DFT results

Crystal; Space group; System; Theory; Work function φ [eV]
ReIrSi2(10-2) surface; P21; -; DFT-r2SCAN; 4.96
Ti4WGe3(112) surface; I4/mcm; -; DFT-r2SCAN; 3.89
CsNb2AsS2(0001) surface; P-6m2; -; r2SCAN+rVV10; 2.01
Ir2Ga2Sn; Pcca; (112) surface; DFT-r2SCAN; 4.49
YRuSi2(150) surface; Cmcm; -; DFT-r2SCAN; 4.08
Ti2Fe3Zn(10-12) surface; P-3m1; -; DFT-r2SCAN; 4.44
Ni3Ga4; R-3m; (11-20) surface, no spin; DFT-r2SCAN; 4.76
Cu4Zn(103) surface; I4/mmm; -; r2SCAN+rVV10; 4.71
LaCo2B2; I4/mmm; (001) surface, no spin; r2SCAN+rVV10; 2.17
Pt4Si(116) surface; I41/amd; -; DFT-r2SCAN; 5.47
MnGa4; Im-3m; (110) surface; DFT-r2SCAN; 3.90
Cu6Ge; R-3m; (0001) surface; DFT-r2SCAN; 4.77